{"compound": "amorphous mixed oxide of indium, gallium and zinc in the atomic proportions 3:1:1", "system": "Ga atom (bonded to 4 O at 1.78 to 2.12 Å), pristine structure from quench run 4", "method": "HSE06 on r²SCAN geometries", "remark": "such values missed their lab check; a learned potential made the glass", "C_Q (e²qQ/h) of ⁷¹Ga [MHz]": 38.4}
{"compound": "amorphous mixed oxide of indium, gallium and zinc in the atomic proportions 3:1:2", "system": "O atom (neighbours Ga at 1.83 Å (which has 5 O), In at 2.08 Å (4 O), In at 2.18 Å (6 O); 3.08 Å from the defect) at an O vacancy (charge +1; the missing O was bonded to 4 In; nearest metals In at 1.9 Å, In at 2.2 Å, In at 2.3 Å, In at 2.4 Å and Ga at 3.4 Å)", "method": "LAK on r²SCAN geometries", "remark": "not checked against measurements; a learned potential made the glass; it may ionize in a larger cell", "¹⁷O isotropic hfcc [MHz]": -40.1, "¹⁷O HFC tensor principal value of least magnitude [MHz]": -27.6, "¹⁷O HFC tensor principal value of intermediate magnitude [MHz]": -27.9, "largest-magnitude ¹⁷O A-tensor principal component [MHz]": -64.9}
{"compound": "gas-phase GeHF2 fragmenting into GeHF and atomic fluorine", "method": "ωB97M-V//ωB97X-D3(BJ)", "remark": "not checked against measurements", "ΔE_diss(0 K) [eV]": 3.76}
{"compound": "amorphous SiO2 on amorphous InGaZnO4", "system": "O atom (bonded to 1 H at 0.98 Å, 1 Ga at 1.86 Å and 1 In at 2.10 Å; bonded to the added H; 1.3 Å into the amorphous InGaZnO4 from the interface) at an O vacancy with added 2 H (charge +4; 0.8 Å into the amorphous SiO2 from the interface) in a stack", "method": "HSE06 ΔSCF", "remark": "atoms' shifts narrowly missed their lab check; one small model of the interface; includes a wider rearrangement of the stack; the passivant doesn't stay bonded at the defect", "core-level shift (CLS) of O 1s from its mean binding energy inside the pristine (defect-free) amorphous InGaZnO4 [eV]": 2.58}
{"compound": "diamond (C)", "system": "substitutional iron, spin magnetic moments of 1 and 0 μB in charge states +1 and 0, respectively", "method": "r²SCAN", "remark": "one charge would lose its carrier to a band; such values missed their lab check", "emission FWHM at 0 K for electron capture in charge state +1 [eV]": 0.21}
{"compound": "gas-phase reaction [CaH2]2 → 2 CaH2", "method": "r²SCAN-D4//PBE0-D3(BJ)", "remark": "not checked against measurements", "dissociation enthalpy at 298 K [kJ mol⁻¹]": 236.2}
{"compound": "wurtzite ZnO with Cd on 4.17% of the cation sites", "system": "stress-free, one quasi-random Zn46Cd2O48 cell", "method": "r²SCAN", "remark": "the same calculation in r2SCAN+rVV10 missed its lab check", "in-plane optical dielectric constant (perpendicular to c)": 4.43, "ε∞ (E ∥ c)": 4.49}
{"compound": "Sn2Cu5Te7", "space_group": "C2", "system": "structure optimized with r2SCAN, axes chosen so that a > c > b", "method": "r²SCAN + SOC + Boltzmann transport with a constant mean free path", "remark": "the same calculation in r2SCAN missed its lab check; without dispersion, so weakly bound layers or chains may lie too far apart", "orientationally averaged weak-field ordinary Hall coefficient at 295 K [×10⁻¹⁰ m³/C]": 20.2}